Calculated properties

* La$_{2}$O$_{3}$ (Pnma): r2SCAN G-modulus 45 GPa, Young's modulus 117 GPa